Calculated properties

compound  symmetry  system  functional  Fermi contact hyperfine field at Fe [T]
Fe4Sr4O11  P4/mmm  element: Fe  r²SCAN, contact part  22.3